First-principles data

Within RPBE//r2SCAN+rVV10, the reaction Y(NMe2)* + 2 F* → Y vacancy + YF2(NMe2)(g) at a top Y atom (originally bonded to 3 O and 3 F) on fluorinated bixbyite Y₂O₃(111), F areal density 3.1 × 10¹⁴ cm⁻² (1.94 nm² surface cell) (remark: not checked against measurements) is found to have a desorption energy of the etch product of 4.90 eV.